DFT results

At the rev-vdW-DF2 level, Co(cyclo[CCHCHCHCH])(CO)2 adsorbed on Co/Si-terminated CoSi(100) (remark: some starts fell apart, so it may be short-lived) shows a longest C–O bond in the adsorbed species of 1.18 Å.
According to rev-vdW-DF2, MoCp(CO)2(NO) adsorbed on Mo(110) precovered with 1.1 (Cp) per nm² (surface cell area 1.75 nm²) (remark: it may split as it lands) has a longest C–O bond in the adsorbed species of 1.36 Å, a r(Mo–N) within the adsorbate of 2.00 Å and a r(N–O) within the adsorbate of 1.48 Å.
At the rev-vdW-DF2 level, Ru(dmbd)(CO)3 adsorbed on Ru(0001) (dmbd: 2,3-dimethylbutadiene) (remark: a ligand is bound by another atom than usual; some starts fell apart, so it may be short-lived) shows a longest C–O bond in the adsorbed species of 1.25 Å.
According to rev-vdW-DF2, Ti(CH3CH(CH3)OH)(CH3CH(CH3)O)2(NH) adsorbed on N/Ti-terminated TiN(100) has a longest C–O bond in the adsorbed species of 1.47 Å and a r(Ti–N) within the adsorbate of 1.81 Å.